1. platinum diselenide (PtSe2), atomically thin sheet: GFN1-xTB (tight binding) mean in-plane stiffness (2D Young's modulus) 46.42 N/m